DFT results

ZrN [Fm3̄m], vacancy-mediated S diffusion on the N sublattice, rock-salt by r2SCAN meta-GGA → migration barrier (in all three dimensions) 3.88 eV, top of the highest hop in which the guest moves 3.88 eV
AgMg₂AlS₄ [I4̄2m], Ag vacancy migration, ion charge: 1, path: the easiest by HSE06 on a learned potential's paths → migration barrier 1.34 eV
ordered Mg₀.₅Zn₀.₅O [Pmc2₁], Mg vacancy migration, ion charge: 2, path: the easiest by HSE06 on a learned potential's paths → migration barrier 1.24 eV
Al₂O₃, diffusion of interstitial F, corundum, q=+1 by RPA+ on HSE06's orbitals (remark: At the highest saddle the closed shell isn't the lowest electronic state; The program warned of gap_may_close; this method missed its lab check) → migration barrier (within the (0 0 1) plane) 2.37 eV
WSe₂ [P6₃/mmc], diffusion of interstitial Zn, bulk 2H, q=0 by HSE06 hybrid DFT → migration barrier (within the (0 0 1) plane) 1.10 eV
CuAl2-type Mn₂B, Mn vacancy migration, path: the easiest by r²SCAN on a learned potential's paths → migration barrier 1.67 eV
RbLiMo₃O₁₀ [Pnma], Li vacancy migration, ion charge: 1, path: the easiest by r²SCAN on a learned potential's paths → migration barrier 1.18 eV
ordered Ga₀.₂₅Al₀.₇₅Sb [P4̄3m], Al vacancy migration, ion charge: 3, path: the easiest by r²SCAN+rVV10 on a learned potential's paths → migration barrier 1.71 eV
CaS, S vacancy migration, rock-salt, q=+2 by RPA+ on r²SCAN's orbitals (remark: not checked against measurements) → migration barrier (one hop, over the shortest distance, 4.03 Å) 2.02 eV
In₂O₃, diffusion of interstitial Au, bixbyite, q=+3 by r2SCAN meta-GGA (remark: this method missed its lab check) → migration barrier (in all three dimensions) 1.44 eV
Ge, diffusion of interstitial K, diamond-cubic, q=+1 by r2SCAN meta-GGA → migration barrier (in all three dimensions) 1.36 eV
fcc Pd, Pd vacancy migration, path: the easiest by r²SCAN on a learned potential's paths → migration barrier 1.04 eV